DFT results

Boltzmann equation in PBEsol run on tetragonal BaSnGeSbAs (space group P4_2), temperature: 300 (remark: without scattering by electrons) finished: average lattice thermal conductivity at 300 K from the Boltzmann transport equation (PBEsol) = 0.34 W/mK, PBEsol Boltzmann-transport lattice thermal conductivity κl along the lowest-κ direction at 300 K = 0.32 W/mK, PBEsol-BTE phonon thermal conductivity anisotropy factor (maximum/minimum) at T = 300 K = 1.13